{"compound": "tetragonal ordered Ta0.5Nb0.5Co3", "space_group": "P4/mmm, tetragonal", "system": "substitutional Cu on the Co site (Cu_Co) (next to 8 Co and 4 Ta), 8.33% Cu doping", "method": "PBE", "remark": "doubtful: the average over energy may be far from the value at the Fermi level itself, and can even change the other way", "DOS near E_F (about ±0.4 eV) [states/eV per atom]": 0.973}
{"compound": "cubic Li15Si4", "space_group": "I-43d, cubic", "system": "neutral missing Li atom (v_Li) (12-fold site), 38-atom supercell", "method": "rSCAN", "remark": "doubtful", "DOS near E_F (about ±0.4 eV) [states/eV per atom]": 0.298}
{"compound": "trigonal Hf2S2SeTe", "space_group": "P3m1, trigonal", "method": "LDA", "remark": "doubtful: the average over energy may be far from the value at the Fermi level itself, and can even change the other way", "DOS near E_F (about ±0.4 eV) [states/eV per atom]": 0.217}
{"compound": "trigonal Co3Ni4Cu3", "space_group": "P3m1, trigonal", "system": "substitutional Pd on the Ni site (Pd_Ni) (site 3 of 4), 8.33% Pd doping", "method": "r2SCAN+rVV10", "DOS near E_F (about ±0.4 eV) [states/eV per atom]": 0.778, "spin polarization near E_F [%]": -58.06, "net spin magnetisation per cell [μB]": 23.37, "maximum atom-resolved spin moment [μB]": 2.027}
{"compound": "orthorhombic ordered Ta0.5Nb0.5N", "space_group": "Pmc21, orthorhombic", "method": "PBE", "DOS near E_F (about ±0.4 eV) [states/eV per atom]": 0.352, "G_VRH [GPa]": 64.69, "Young's modulus (Voigt–Reuss–Hill average) [GPa]": 176.1, "isotropic Poisson ratio (VRH)": 0.361}
{"compound": "cubic RuRhAgAl", "space_group": "F-43m, cubic", "system": "substitutional Mn on the Ru site (Mn_Ru), site fraction 1/8", "method": "PBE", "DOS near E_F (about ±0.4 eV) [states/eV per atom]": 1.003, "spin polarization near E_F [%]": -0.83, "net spin magnetisation per cell [μB]": 4.622, "maximum atom-resolved spin moment [μB]": 3.756}
{"compound": "monoclinic CuAl3", "space_group": "C2/m, monoclinic", "system": "substitutional Ga on the Al site (Ga_Al) (next to 8 Al and 4 Cu), site fraction 1/27", "method": "RPBE", "DOS near E_F (about ±0.4 eV) [states/eV per atom]": 0.335}
{"compound": "AuBeSb", "space_group": "Cmc21", "system": "neutral Au vacancy, 24-atom cell", "method": "PBEsol", "DOS near E_F (about ±0.4 eV) [states/eV per atom]": 0.151}
{"compound": "2H-NbS2", "system": "neutral interstitial B (B_i), 24-atom supercell", "method": "rev-vdW-DF2", "DOS near E_F (about ±0.4 eV) [states/eV per atom]": 0.473}
{"compound": "D019 NbCo3", "system": "substitutional W on the Nb site (W_Nb), site fraction 1/6", "method": "LDA", "remark": "doubtful: the average over energy may be far from the value at the Fermi level itself, and can even change the other way", "DOS near E_F (about ±0.4 eV) [states/eV per atom]": 1.109}
{"compound": "hexagonal PrRu3C2", "space_group": "P6/mmm, hexagonal", "method": "r2SCAN", "DOS near E_F (about ±0.4 eV) [states/eV per atom]": 0.420, "spin polarization near E_F [%]": 36.25, "maximum atom-resolved spin moment [μB]": 1.983}
{"compound": "NiIrGeSi", "space_group": "Pmm2", "method": "PBE", "DOS near E_F (about ±0.4 eV) [states/eV per atom]": 0.319}